Simulation summary

Within OFR2, Al6TaW2 [C222] is found to have a R(589 nm) of 48.79 %, a real refractive index (589 nm) of 2.551, an extinction coefficient at 589 nm of 2.705, a real refractive index (193 nm) of 1.891 and an extinction coefficient at 193 nm of 3.327. As2Ir2O7 [Fd-3m] was studied in MS1, where its R(589 nm) equals 18.49 %, its real refractive index (589 nm) equals 1.927, its extinction coefficient at 589 nm equals 0.943, its real refractive index (193 nm) equals 1.882 and its extinction coefficient at 193 nm equals 1.839. Within v2-sregTM, Ag2SSnTe3Zn [Cm] is found to have a R(589 nm) of 27.82 %, a real refractive index (589 nm) of 3.062, an extinction coefficient at 589 nm of 0.684, a real refractive index (193 nm) of 1.491 and an extinction coefficient at 193 nm of 2.097. Within DFT-r2SCAN, Cu6InSn [P-6m2] (on the lattice of Ag6InSn) is found to have a R(589 nm) of 73.51 %, a real refractive index (589 nm) of 1.326, an extinction coefficient at 589 nm of 3.822, a real refractive index (193 nm) of 0.749 and an extinction coefficient at 193 nm of 1.724. AlCoPtTi [F-43m] was studied in r²SCAN-L, where its R(589 nm) equals 53.95 %, its real refractive index (589 nm) equals 4.572, its extinction coefficient at 589 nm equals 2.944, its real refractive index (193 nm) equals 2.008 and its extinction coefficient at 193 nm equals 2.612. CdO [P63mc] was studied in DFT-PBEsol, where its R(589 nm) equals 15.23 %, its real refractive index (589 nm) equals 2.041, its extinction coefficient at 589 nm equals 0.619, its real refractive index (193 nm) equals 1.741 and its extinction coefficient at 193 nm equals 0.573. As measured, CdO (Fm-3m) has a refractive index of 2.37 (at 589 nm). L12 Pt3Ti (-2% uniaxial strain along [110]) was studied in DFT-r2SCAN, where its R(589 nm) equals 61.70 %, its real refractive index (589 nm) equals 5.445, its extinction coefficient at 589 nm equals 3.916, its real refractive index (193 nm) equals 1.246 and its extinction coefficient at 193 nm equals 1.927. MgS6Zn5 [C222] (-1% uniaxial strain along [001]) was studied in M05, where its R(589 nm) equals 13.73 %, its real refractive index (589 nm) equals 2.177, its extinction coefficient at 589 nm equals 0.000, its real refractive index (193 nm) equals 3.049 and its extinction coefficient at 193 nm equals 0.704. Within rev-vdW-DF2, ordered TiCl1.5Br1.5 [Amm2] (-1.5% biaxial strain in the (010) plane) is found to have a R(589 nm) of 16.91 %, a real refractive index (589 nm) of 2.381, an extinction coefficient at 589 nm of 0.176, a real refractive index (193 nm) of 1.652 and an extinction coefficient at 193 nm of 1.228. Within DFT-r2SCAN, PdNi2Si2 [I4/mmm] (at 6 GPa) is found to have a R(589 nm) of 57.87 %, a real refractive index (589 nm) of 3.035, an extinction coefficient at 589 nm of 3.541, a real refractive index (193 nm) of 1.752 and an extinction coefficient at 193 nm of 2.003. Within DFT-PBEsol, NbPt [P2/m] (on the lattice of NbRh) is found to have a R(589 nm) of 59.63 %, a real refractive index (589 nm) of 3.521, an extinction coefficient at 589 nm of 3.801, a real refractive index (193 nm) of 1.694 and an extinction coefficient at 193 nm of 2.548. Within DFT-PBEsol, SnSi2 [P6422] is found to have a R(589 nm) of 86.12 %, a real refractive index (589 nm) of 1.817, an extinction coefficient at 589 nm of 6.664 and a real refractive index (193 nm) of 0.267.